## Rh2Ru2Te3I2 (space group R3m, rhombohedral)
r2SCAN+rVV10 results
atomic volume: 22.8 Å³ per atom

## beta1-NiZn(201) surface, nonmagnetic calculation
DFT-PBE results
E_surf: 1.65 J m-2

## Ni2GeTe (space group P3m1, trigonal), face: (0 0 1)
a learned potential, on slabs that it relaxed and DFT didn't results
Wulff-averaged surface energy from slabs optimized by a machine learning interatomic potential without DFT relaxation: 0.29 J m-2
surface area share of the dominant form in the equilibrium morphology (slabs relaxed by ML potential, not DFT): 74 %
flatness of the equilibrium crystal shape from slabs relaxed with a machine-learning potential rather than DFT: 1
equilibrium morphology elongation (slabs optimised with an ML potential, not with DFT): 1.54
sphericity Ψ of the Wulff construction from slabs optimized with a machine-learned interatomic potential and not with DFT: 0.84
Wulff area fraction of {001} from slabs relaxed with a machine-learned potential and not with DFT: 26 %

## ZnTe–CdTe mixed crystal with 1% CdTe and Li impurities at a density of 10^17.5 cm⁻³ (growth conditions: 950 °C, anion share 0.5)
Our DFT code (r2SCAN) results
log₁₀(p/cm⁻³): 18.45
supersaturation (μ − μ_sat): -0.940 eV

## AcMgSi(001) surface (space group P4/nmm, tetragonal)
DFT-r2SCAN results
work function Φ: 3.09 eV

## NpAuPb (space group F-43m, cubic)
DFT-r2SCAN results
crystal density: 12.84 g/cm3
formation energy ΔEcp relative to the most competing phases: -79 meV per atom
cohesive energy (E_coh): 4.07 eV per atom
DOS at the Fermi level: 0.06 per eV per atom

## Cs2Cu7Te2Se4 (space group Cmm2, orthorhombic)
DFT-r2SCAN results
crystal density: 6.09 g/cm3
formation energy ΔEcp relative to the most competing phases: 22 meV per atom
cohesive energy (E_coh): 3.33 eV per atom
DOS at the Fermi level: 0.49 per eV per atom

## Al2O3: α-Al2O3 with 1 C, 1 Mg and 2 H added, and 2 Al removed, in charge state +2, structure dee7e5
DFT-r2SCAN results
energy relative to the starting structure: -0.35 eV

## RbAuCl3 (space group C2/m, monoclinic)
DFT-HSE06 results
ΔHf: -1.11 eV per atom

## C solute in (001)-oriented Si (+1.2% strain) in contact with Bi at Δμ = −0.35 eV
DFT-r2SCAN results
γ_surf: 0.827 J m-2
average surface stress τ_avg: -0.753 N/m
distance in μ from phase coexistence: 0.48 eV
energy change upon segregation ΔE_seg: -0.0483 eV

## LiCuTe (space group P4/nmm, tetragonal)
DD-r2SCANH with spin-orbit coupling results
calculated Eg: 1.97 eV

## RbBiCl4 (space group P2/c, monoclinic)
r2SCAN+rVV10 results
self-trapping energy EST of a hole: 0.88 eV
self-trapped hole level depth: 2.69 eV

## CuPO4 (space group C2/c, monoclinic)
r2SCAN+rVV10 results
magnetization M: 0.00 Bohr magnetons per atom

## Zr5CuSn3 (space group P63/mcm)
DFT-r2SCAN results
magnetization M: 0.00 Bohr magnetons per atom

## YRhZn(100) surface (space group Pnma, orthorhombic)
r2SCAN+rVV10 results
work function Φ: 3.06 eV

## RaSrSn2O6 (space group Fm-3m, cubic)
DFT-r2SCAN results
magnetization M: 0.00 Bohr magnetons per atom

## rock salt barium monoxide (space group Fm-3m, cubic)
DFT-r2SCAN results
ΔHf: -2.76 eV per atom
measured: formation enthalpy = -559 kJ/mol (298 K)

## PrCoSi2 (space group Cmcm)
DFT-r2SCAN results
remark: 4f moments left out
magnetization M: 0.00 Bohr magnetons per atom

## yttrium sulfide fluoride(0001) surface (space group R-3m, rhombohedral)
DFT-r2SCAN results
E_surf: 0.87 J m-2

## CsCu2NbTe4 (space group Pma2, orthorhombic)
DFT-HSE06 results
calculated Eg: 1.63 eV

## Ni2RuZnGa2 (space group Cmmm), (010) surface
RPBE results
ΔE_H (RPBE): -0.31 eV
ΔE_CH3* (RPBE): 0.88 eV
ΔE(*H) − ΔE(*CH3) (GGA-RPBE): -1.19 eV

## MoGa4(110) surface (space group Im-3m, cubic)
DFT-r2SCAN results
work function Φ: 4.53 eV

## Na3GaF6 (space group P21/c)
PET-MAD corrected by r2SCAN, by classical dynamics results
Ea for Na diffusion (2% Na-site vacancies, DFT-corrected MLIP-MD): 0.45 eV

## niobium-doped MoSe2 with a dopant concentration of 10^20.7 cm⁻³, grown at 1100 °C and anion share 0.7
VASP (PBEsol with hybrid band edges) results
log₁₀(p/cm⁻³): 20.70
supersaturation (μ − μ_sat): -0.0432 eV